First-principles data

Calculations on a metal with a share of the trapped electrons at an O vacancy holding one H (charge -1; with two electrons trapped on metals) in amorphous In-Ga-O with In:Ga = 1:1 with LAK on r2SCAN geometries (remark: such values missed their lab check, which had only other elements; a learned potential made the glass; some sites may ionize in a larger cell; some sites aren't minima in HSE06; some sites include a lasting rearrangement of the glass; most sites are probably less stable than at charge +1) yield a ¹¹⁵In C_Q magnitude (mean of the 13 sites with 4 O neighbors) of 302 MHz and a ¹¹⁵In C_Q magnitude (mean of the 8 sites with 5 O neighbors) of 246 MHz.
Calculations on HBr dissociation (HBr* → Br* + H*) on Al/Sc-terminated Al$_3$Sc(111) carrying 8.6 preadsorbed Br per square nanometre (slab cell with a surface area of 1.16 nm²) with rev-vdW-DF2 (remark: the barrier may be too low, as DFT didn't follow the whole path) yield a length of the breaking Br-H bond in the transition state of 2.00 Å, a magnitude of the imaginary vibrational wavenumber at the saddle point, slab kept rigid of 564 cm⁻¹, a net charge on the adsorbate at the saddle point (Bader partitioning) of -0.85 e and a zero-point energy correction to the forward activation energy of -0.07 eV.